AlHf<sub>2</sub>Rh<sub>3</sub> (space group P-3m1, trigonal) by r²SCAN → CIELAB lightness L* 70, CIELAB a* 5, CIELAB b* 2, CIELAB chroma C* 5
Pd3Au2Sn2 (space group C2/m), 119Sn Mössbauer spectrum by r²SCAN → δ(Sn) relative to CaSnO<sub>3</sub> or SnO<sub>2</sub> 1.81 mm/s, Sn quadrupole splitting -0.69 mm/s, principal component of the electric field gradient at the tin site 8.33 ×10²¹ V/m², η of the EFG at Sn 0.10